According to optB88-vdW//rev-vdW-DF2, the reaction (Cp)* → CHCHCHCHCH* on Ni-terminated δ-Ni2Si(100) (axes b < a < c) (remark: not checked against measurements) has a ΔE of reaction with adsorbates at infinite separation of 0.87 eV.

According to RPBE on rescaled r2SCAN geometries, an unsupported Ø 0.86 nm nanowire with [110] axial orientation, made of RhSi in No. 198 (30 atoms per unit cell, composition Rh₁₅Si₁₅) (remark: this method missed its lab check on elements' work functions) has a WF of 4.59 eV.

According to ωB97M-V//ωB97X-D3(BJ), the gas-phase dissociative ionization e⁻ + NH2I → NHI + H⁺ + 2 e⁻ (remark: not checked against measurements) has a 0 K thermochemical threshold energy of 17.51 eV.

According to B2GP-PLYP-D3(BJ)//ωB97X-D3(BJ), the gas-phase dissociative electron attachment e⁻ + AlFI2 → AlI2 + F⁻ (remark: not checked against measurements) has a 0 K thermochemical threshold energy of 3.03 eV.